1. the gas-phase dissociation SiBr(OMe)3⁻ → Si(OMe)3⁻ + Br: ωB97M-V//ωB97X-D3(BJ) (remark: not checked against measurements; the ion is at best metastable) dissociation energy at 0 K 2.41 eV
2. dissociation of gaseous TaCl₂(NH₂)⁻ into TaCl₂ and NH₂⁻: ωB97M-V//ωB97X-D3(BJ) (remark: not checked against measurements; a ground state's spin is unsure) dissociation energy at 0 K 4.72 eV
3. C₂F₄⁻(g) → C₂F₃(g) + F⁻(g), parent molecule: tetrafluoroethylene: ωB97M-V//ωB97X-D3(BJ) (remark: not checked against measurements; the ion is at best metastable) dissociation energy at 0 K 2.13 eV
4. gas-phase dissociation InMe3(SMe2)⁺ → InMe3 + Me2S⁺: ωB97M-V//ωB97X-D3(BJ) (remark: not checked against measurements) dissociation energy at 0 K 1.67 eV
5. H loss from gas-phase NbH₃⁺ to give rearranged NbH₂⁺: ωB97M-V//ωB97X-D3(BJ) (remark: not checked against measurements) dissociation energy at 0 K 1.79 eV
6. gas-phase fragmentation of C₂H₂⁺ to H⁺ and neutral C₂H, parent molecule: acetylene: ωB97M-V//ωB97X-D3(BJ) (remark: not checked against measurements) dissociation energy at 0 K 8.11 eV
7. the gas-phase dissociation ZnMe(StBu)⁺ → ZnMe + StBu⁺ (rearranged): ωB97M-V//ωB97X-D3(BJ) (remark: not checked against measurements) dissociation energy at 0 K 1.52 eV
8. gas-phase fragmentation of PI₃⁺ to I⁺ and neutral PI₂: ωB97M-V//ωB97X-D3(BJ) (remark: not checked against measurements) dissociation energy at 0 K 3.40 eV
9. WF₄⁻(g) → WF₃(g) + F⁻(g): ωB97M-V//ωB97X-D3(BJ) (remark: not checked against measurements; a ground state's spin is unsure) dissociation energy at 0 K 4.21 eV
10. gas-phase dissociation TiH3Cl⁺ (rearranged) → TiH2Cl⁺ (rearranged) + H: ωB97M-V//ωB97X-D3(BJ) (remark: not checked against measurements; unsure, as CCSD(T) disagrees) dissociation energy at 0 K 1.90 eV
11. the gas-phase dissociation In(NMe3)⁺ → In + NMe3⁺: ωB97M-V//ωB97X-D3(BJ) (remark: not checked against measurements) dissociation energy at 0 K 3.33 eV
12. gas-phase dissociation HNO3⁺ (in loosely held pieces) → NO3 + H⁺, parent molecule: nitric acid: ωB97M-V//ωB97X-D3(BJ) (remark: not checked against measurements) dissociation energy at 0 K 6.66 eV